Compound; Case; Method; Normal component of the Al(OH) kinetic energy after 6.62 fs [eV]; Normal component of the Al(OH) kinetic energy after 13.56 fs [eV]; Normal component of the Al(OH) kinetic energy after 23.37 fs [eV]; Normal component of the Al(OH) kinetic energy after 35.37 fs [eV]; Normal component of the Al(OH) kinetic energy after 54.87 fs [eV]; Normal component of the Al(OH) kinetic energy after 80.32 fs [eV]
hydroxylated α-Al2O3(0001), with 5.1 terminal OH and 5.1 bridging OH per nm²; recoil ejection of Al(OH) from the surface, kick along the outward normal to the group Al(OH) as a whole, which has 3 Al-O bonds to the surface and whose Al lies 2.31 Å below the highest atom, 1.37 nm² cell at 0 K, one trajectory after a recoil of 14.98 eV; r2SCAN molecular dynamics; 13.07; 9.35; 5.01; 2.25; 1.15; 0.70